Crystal & Symmetry & Theory & Hole eff. mass (directional harmonic avg.) [mₑ] \\
\hline
ordered InP$_{0.8}$Sb$_{0.2}$ & I$\bar{4}$ & DFT-PBEsol & 0.079 \\